DFT results

formula & case & functional & result \\
\hline
beta-silicon nitride & O interstitial (O$_{\mathrm{i}}$) & DD-RSH-CAM & minimum O–N interatomic distance in charge state +2 1.39 Å; minimum O–N interatomic distance in charge state +1 1.28 Å; minimum O–N interatomic distance in charge state 0 1.47 Å; minimum O–Si interatomic distance in charge state -1 1.75 Å; minimum O–Si interatomic distance in charge state -2 1.72 Å \\
InN (indium nitride) & O interstitial (O$_{\mathrm{i}}$) & HSE & minimum O–N interatomic distance in charge state +2 1.24 Å; minimum O–N interatomic distance in charge state +1 1.35 Å \\